First-principles data

Sc4Sb3Se in Pm-3m by BEEF-vdW => volume 24.7 Å³ per atom
Li2AuI in Fm-3m by SevenNet-l3i5 (machine-learned potential) => second-order elastic constant C11 41.32 GPa, second-order elastic constant C12 9.84 GPa, second-order elastic constant C44 -13.61 GPa
orthorhombic AlGa₃P₂As₂ in Fmm2, +3.6% shear strain between [010] and [001] by r2SCAN meta-GGA => mean nearest-neighbor separation 2.382 angstrom, shortest center-to-vertex distance in the Ga coordination polyhedron 2.363 angstrom, longest center-to-vertex distance in the Ga coordination polyhedron 2.457 angstrom
rhombohedral RuBaAs₂ in R3̄m by r2SCAN+SOC (remark: doubtful) => average Fermi velocity 3.103 10⁵ m/s
orthorhombic CuZnLa₂ in Amm2 by DFT (PBEsol) => Poisson's ratio (Voigt–Reuss–Hill average) 0.389, polycrystalline longitudinal sound velocity 2.837 km s⁻¹, v_t (polycrystal) 1.210 km s⁻¹, Debye characteristic temperature from elastic data 140.6 K
RbCuZnSe2 in Cmme by HSE06 hybrid DFT => Γ-point frequency of the computational cell's topmost phonon branch 301.5 cm⁻¹
tetragonal CuAuPt₂ in P4/mmm by rev-vdW-DF2 (remark: doubtful: it includes the strain energy of another functional's geometry) => heat of formation -0.02 eV per atom
monoclinic Bi₂CaS₄ in C2/m by r2SCAN meta-GGA => average ε_∞ 6.719, mean long-wavelength refractive index 2.592
LaZnGa in Imm2 by DFT (PBEsol) => electron-phonon resistivity at 300 K 73.8 μΩ cm
tetragonal CdKP in P4/nmm by DFT (PBEsol) => conduction-band effective mass 0.11 mₑ
BaCaGeBi in Pmmm by PBEsol+D3(BJ) => calculated E_g 0.00 eV
Ba2NiCu in Amm2 by DFT (PBEsol) => ρ_calc 5.722 g cm⁻³, mean nearest-neighbor separation 2.753 angstrom, lattice parameter a 4.407 angstrom, lattice constant b 4.406 angstrom, lattice parameter c 11.87 angstrom, mean Ni-site bond distance (CN = 2) 2.432 angstrom
orthorhombic In₂Rh in Cmc2₁, +3% uniaxial strain along [001] by HSE06 hybrid DFT (remark: without LO-TO splitting) => ω_max(Γ) 222 cm⁻¹
cubic ScYF₆ in Fm3̄m by PET-MAD-S 1.6 (machine-learned potential) => heat of formation -4.35 eV per atom
cubic Ni₂ZrMg in Fm3̄m, +2.25% shear strain between [001] and [110] by EAM (force field) (remark: without LO-TO splitting) => ω_max(Γ) 362 cm⁻¹
TaCo2Al in Fm-3m by r2SCAN meta-GGA => lowest Γ-point phonon frequency excluding acoustic modes (imaginary reported as negative) 203.4 cm⁻¹
Mg2CdHgSe4 in I-4 by AM05 => conduction-band effective mass 0.13 mₑ
tetragonal In₂BaSe₄ in I422 by BEEF-vdW => Debye characteristic temperature from elastic data 170.3 K
monoclinic Cu₃Co₃La₃Ca₂Li in C2 by PET-OMat-S (machine-learned potential) => volume 21.7 Å³ per atom
trigonal Ga₂AsSb in P3m1, at 4 GPa by HSE06 hybrid DFT => calculated lowest direct bandgap 0.308 eV [experiment: GaAs0.5Sb0.5 (alloy, F-43m) at ambient pressure: band gap = 0.81 eV]
tetragonal PtCo₂FeN in P4/mmm by r2SCAN+rVV10 => density of states within about 0.2 eV of the Fermi energy 0.537 states/eV per atom, spin polarisation near the Fermi level -69.96 %, largest local magnetic moment (spin contribution) 2.901 μ_B
orthorhombic Al₂Cu₃Ni in Cmmm by vdW-DF3-opt2 => calculated E_g 0.00 eV
chalcopyrite ZnGeAs2 in I-42d, +1.2% biaxial strain in the (001) plane by DFT (PBEsol) => lowest Γ-point phonon frequency excluding acoustic modes (imaginary reported as negative) 67.09 cm⁻¹
tetragonal VGdO₄ in P4/nbm, -3% uniaxial strain along [110] by DFT (PBEsol) => lattice parameter a 5.425 angstrom, lattice parameter c 4.780 angstrom, ρ_calc 6.432 g cm⁻³, mean nearest-neighbor separation 1.833 angstrom, shortest center-to-vertex distance in the Gd coordination polyhedron 2.352 angstrom, longest center-to-vertex distance in the Gd coordination polyhedron 2.397 angstrom [experiment: unstrained VGdO4 (zircon, I41/amd): density = 5.48 g/cm³ (single crystal)]
tetragonal Co₃FeS₄ in I4̄2m by DFT-LDA => density of states within about 0.4 eV of the Fermi energy 0.765 states/eV per atom, largest local magnetic moment (spin contribution) 0.000 μ_B
orthorhombic AgCNTe in Pnnm by GW (G₀W₀@HSE06) => calculated lowest direct bandgap 3.531 eV
monoclinic ThNa₂K₂S₄ in C2/m by SevenNet-l3i5 (machine-learned potential) => modulus of rigidity (Hill average) 12.61 GPa, Young's modulus (Voigt–Reuss–Hill average) 31.92 GPa, Poisson's ratio (Voigt–Reuss–Hill average) 0.266, polycrystalline longitudinal sound velocity 3.675 km s⁻¹, v_t (polycrystal) 2.075 km s⁻¹, Debye characteristic temperature from elastic data 219.9 K
triclinic SnAgBaNaTeS₃ in P1 by r2SCAN meta-GGA => heat of formation -1.09 eV per atom
Rb2SrCd2S4 in C2/m, -1% biaxial strain in the (001) plane by r2SCAN meta-GGA => lattice parameter a 16.08 angstrom, lattice constant b 4.224 angstrom, lattice parameter c 8.027 angstrom, ρ_calc 3.952 g cm⁻³, mean nearest-neighbor separation 2.769 angstrom, shortest center-to-vertex distance in the Rb coordination polyhedron 3.450 angstrom
WRh2 in Immm by r2SCAN meta-GGA => density of states within about 0.2 eV of the Fermi energy 0.909 states/eV per atom, average Fermi velocity 4.211 10⁵ m/s, direction-averaged ω_p 6.454 eV, direction-averaged ρλ 6.785 10⁻¹⁶ Ω m²
tetragonal Cu₂MgGeTe₄ in I4̄2m by DFT-LDA => heat of formation -0.21 eV per atom
hexagonal WC in P6̄m2, +2.4% uniaxial strain along [0001], other dimensions held by r2SCAN meta-GGA (remark: without LO-TO splitting) => ω_max(Γ) 590 cm⁻¹